Simulation summary

crystal	symmetry	theory	net magnetic moment μ [μ_B/atom]
Cu₂AgP₂	P-1	r²SCAN+rVV10	0.0